First-principles data

## hydroxylated wurtzite ZnO(0001) (5.6 bridging OH/nm²) following adsorption of 0.9 HCl/nm², simulation cell with a 1.08 nm² cross-section parallel to the surface
r²SCAN+rVV10 results
remark: a rebuilt layer, which a real surface needn't reach; from a provisional projection; the polar slab has an unscreened field
⟨ICOHP⟩ of H–O bonds, added H bound to 1 O: -9.07 eV
mean BO(H–O) by ICOBI, added H bonded to 1 O: 0.72

## hydroxylated anatase TiO2(001) with 4.7 terminal OH/nm² after adsorption of 0.8 HCl/nm², simulation cell with a 1.28 nm² cross-section parallel to the surface
r²SCAN+rVV10 results
remark: a rebuilt layer, which a real surface needn't reach; from a provisional projection
⟨ICOHP⟩ of H–O bonds, added H bound to 1 O: -9.38 eV
mean BO(H–O) by ICOBI, added H bonded to 1 O: 0.78